Calculated properties

Compound; System; Theory; Remark; C 1s BE (vs. E_vac of the adsorbate-free surface, one-point calibration to experiment) [eV]
bare In0.5Ga0.5As(110); C atom (bonded to O and 2 C) of intact adsorbed hexafluoroacetylacetone (enol), coverage 0.69 per nm²; HSE06 ΔSCF on r²SCAN+rVV10 geometries; "its lab check passed, but had no case like this; the alloy is an ordered stand-in; less sure, as electrons probably drifted into a level that the hole pulls down"; 291.09